First-principles data

- intermetallic Co$_7$Ag [P1, no. 1], Au$_{\mathrm{Ag}}$ center, 1 in every 4 substituted: r²SCAN substitutional energy -0.58 eV